At the DFT-PBEsol level, a (100)-oriented film of BaAu3Ge (ca. 12 Å thick, in the ordered crystal's own setting, outermost Au sites occupied by Cu) shows an electronic DOS in a window of about ±0.2 eV centered on the Fermi energy of 0.428 states/eV per atom.
At the DFT-PBEsol level, the (010) surface plane of Ru3CoNi2 [Cm] (film 3.9 angstroms in thickness) shows an electronic DOS in a window of about ±0.2 eV centered on the Fermi energy of 1.436 states/eV per atom, a degree of spin polarisation around EF of -6.06 % and a maximum local spin moment of 1.800 Bohr magnetons.
At the DFT-PBEsol level, the (100) surface of Ru6Pt [C2/m] (13.3 Å film) shows an electronic DOS in a window of about ±0.2 eV centered on the Fermi energy of 1.201 states/eV per atom.
At the DFT-PBEsol level, the (10-11) surface plane of Ti7Sn4 [R-3m] (film 9.5 angstroms in thickness) shows an electronic DOS in a window of about ±0.2 eV centered on the Fermi energy of 1.079 states/eV per atom.
According to DFT (r2SCAN), a (001)-oriented film of MnNi2 (parent-cubic {100} orientation, thickness of about 11 Å, with replacement of the outermost manganese by palladium) has an electronic DOS in a window of about ±0.2 eV centered on the Fermi energy of 0.830 states/eV per atom, a degree of spin polarisation around EF of -58.61 % and a maximum local spin moment of 3.648 Bohr magnetons.
According to DFT-PBEsol, Ca2AuGa [P4/mmm] has an electronic DOS in a window of about ±0.2 eV centered on the Fermi energy of 0.547 states/eV per atom, a G_Hill of 24.44 GPa, an isotropic Young's modulus in the Voigt–Reuss–Hill (VRH) scheme of 62.71 GPa, an elastic stiffness c11 of 71.00 GPa, an elastic stiffness c12 of 37.39 GPa and an elastic stiffness c13 of 39.74 GPa.
According to HSE12s, a (0001)-oriented film of Pt2Cu (approximately 13 Å thick, with Ni on the outermost Pt sites) has an electronic DOS in a window of about ±0.2 eV centered on the Fermi energy of 0.343 states/eV per atom, a degree of spin polarisation around EF of -1.62 % and a maximum local spin moment of 1.022 Bohr magnetons.
According to rMS-RPBEl, the (110) surface plane of BaMg [P4/mmm] (film 12.2 angstroms in thickness) has an electronic DOS in a window of about ±0.2 eV centered on the Fermi energy of 1.037 states/eV per atom.
Experimentally, MnS2 (Pa-3) has an ordered moment of 5 μB (for Mn, 4.2 K). At the rev-vdW-DF2 level, manganese disulphide (MnS2) [P6_3mc] shows an electronic DOS in a window of about ±0.2 eV centered on the Fermi energy of 0.501 states/eV per atom, a degree of spin polarisation around EF of -12.75 % and a maximum local spin moment of 2.745 Bohr magnetons.
At the DFT-PBEsol level, Cu5In [Cmmm] shows an electronic DOS in a window of about ±0.2 eV centered on the Fermi energy of 0.319 states/eV per atom.
According to hybrid DFT (HSE06), the (100) surface plane of EuCuGa3 [I4mm] (film 4.2 angstroms in thickness) (remark: not the ground state; doubtful) has an electronic DOS in a window of about ±0.2 eV centered on the Fermi energy of 0.551 states/eV per atom.
At the DFT-PBEsol level, the (11-20) surface plane of SrAgCu [P-6m2] (film 6.7 angstroms in thickness) (remark: doubtful) shows an electronic DOS in a window of about ±0.2 eV centered on the Fermi energy of 0.368 states/eV per atom.
At the HSE12s level, a (110) film of Ta3Ag2 (about 7 Å thick, with Cd for the outermost Ag) shows an electronic DOS in a window of about ±0.2 eV centered on the Fermi energy of 0.677 states/eV per atom.
According to hybrid DFT (HSE06), the (110) surface plane of Sr2In3Bi2 [C2/m] (film 9.5 angstroms in thickness) has an electronic DOS in a window of about ±0.2 eV centered on the Fermi energy of 0.358 states/eV per atom.
At the v2-sregTM level, a (010)-oriented film of TiPt2 (approximately 8 Å thick, with Ag on the outermost Pt sites) shows an electronic DOS in a window of about ±0.2 eV centered on the Fermi energy of 0.790 states/eV per atom, a degree of spin polarisation around EF of 9.43 % and a maximum local spin moment of 0.712 Bohr magnetons.
According to r²SCAN-L, Y4IrAg3 [P4/mmm] has an electronic DOS in a window of about ±0.2 eV centered on the Fermi energy of 0.756 states/eV per atom.